Calculated properties

α-PbO2-type TiO2 with 3 Te for Ti in 8 formula units, one quasi-random cell, stress-free, space group P1
functional: r2SCAN+rVV10
remark: not checked against measurements; the α-PbO2-type cell is partly reconstructed; the α-PbO2-type cell's phonons weren't tested
mean bond length of Te: 1.953 Å
effective coordination number of Te: 3.5
mean bond length of Ti: 1.915 Å
effective coordination number of Ti: 5